Simulation summary

r2SCAN run on amorphous InGaZnO4, O atom (neighbours Ga at 1.86 Å (which has 4 O), Zn at 1.91 Å (4 O), Ga at 1.93 Å (5 O); 2.43 Å from the defect) at interstitial H (charge 0; as H on metal; nearest metals Zn at 1.8 Å, Zn at 2.4 Å, Ga at 2.4 Å, In at 2.5 Å and In at 2.9 Å) (remark: a learned potential made the glass; this form is never the stable one in HSE06) finished: A_iso(¹⁷O) = -25.5 MHz, ¹⁷O hyperfine principal value (smallest in magnitude) = -9.8 MHz, ¹⁷O hyperfine principal value (intermediate in magnitude) = -10.0 MHz, largest-magnitude principal value of the ¹⁷O hyperfine tensor = -56.8 MHz